Calculated properties

a 5-atom Ni cluster on α-cristobalite SiO2(101) with 2.4 OSiMe3 and 2.4 OH per nm², unreacted with the surface
functional: rev-vdW-DF2
remark: the same calculation in r2SCAN+rVV10 missed its lab check; may include a change of the surface itself; an atom lies within the surface; rests on an intact structure that is metastable against reacting with the surface; the flat form isn't level
energy difference between heaped or upright and flat-lying structures (former minus latter): -0.87 eV

2-atom magnesium cluster supported on β-Si₃N₄(101̄0) bearing 4.5 NH₂ and 4.5 NH per square nanometre, no reaction with the surface
functional: rev-vdW-DF2
remark: the same calculation in r2SCAN+rVV10 missed its lab check
energy difference between heaped or upright and flat-lying structures (former minus latter): -0.07 eV